DFT results

| Compound | Symmetry | System | Method | Remark | Result |
|---|---|---|---|---|---|
| GeSi₄ | R3m | neutral point defect Vac_{Si} (site 2 of 8), 40-atom cell, Ge-rich | PBE | doubtful: it includes the strain energy of another functional's geometry | energy of formation 2.84 eV |
| Hf2GeSiO8 | I-4 | - | SevenNet-l3i5 (machine-learned potential) | - | elastic constant C44 72.48 GPa; νH 0.324; polycrystalline P-wave velocity 6.602 km/s; isotropic aggregate VS 3.370 km/s; Debye characteristic temperature from elastic data 518.1 K |
| ZrTiO4 | P2/c | (001) surface, 10.2 Å film | WC | - | E_vac − E_VBM 5.85 eV |
| YNbO₄ (yttrium niobate) | P2/c | point defect Mo_{Nb}, 1 in 4 | r2SCAN | - | total spin moment per cell 1 μ_B; largest local magnetic moment (spin contribution) 0.802 μ_B |
| MgSSeZn | P3m1 | neutral point defect Vac_{Se} (next to 4 Mg), 48-atom cell, from the pure elements | r2SCAN | - | energy of formation 4.19 eV |
| Cu₂N₂Sr (1 1 0) surface | P2/m | 5.0 Å film | r2SCAN | - | D(E) averaged from about 0.2 eV below to about 0.2 eV above EF 0.729 states/eV per atom |
| Bi₂GeS₂Te₂ | R3m | - | rev-vdW-DF2 | - | unit-cell edge length a 4.159 Å; lattice parameter c 39.75 Å; calculated density 6.777 g/cm3; ⟨dNN⟩ 2.883 Å; average interlayer distance d 13.25 Å |
| Sb₄SeTe₅ | Cm | point defect Si_{Sb} (site 3 of 4), 12.5% Si | LDA | - | computed widest band gap in the vicinity of the Fermi level 0.321 eV; computed energy of the lowest unoccupied state relative to the highest occupied state 0.000 eV |
| AlGa₂InSb₄ | Cm | - | LDA | doubtful: the gap is so narrow that the bands may be inverted | directionally averaged hole effective mass (harmonic mean) 0.049 m_e |
| F₄MgZn (1 0 0) surface | Cmmm | 6.7 Å film | HSE06@PBE | - | EA 4.39 eV |
| CSi₆Sn | R3m | - | PBE | - | unit-cell edge length a 7.521 Å; lattice parameter c 9.342 Å; calculated density 3.257 g/cm3; ⟨dNN⟩ 2.178 Å; average distance from Sn to its 4 nearest neighbors 2.460 Å |
| SnCdSeTe | R3m | (11-20) surface, 8.7 Å film | r2SCAN+SOC | doubtful: it includes the strain energy of another functional's geometry | specific surface energy 0.21 J m-2 |